With OFR2, we obtain for the Ca2IrZn6(0001) surface in P-3m1 (11.9 Å film) a vacuum work function of 4.0 eV.
With GGA-PBEsol, we obtain for the (11-20) surface of Ga3Al2P2Sb3 in R3m (6.2 Å film) a specific surface energy of 0.6 J m-2.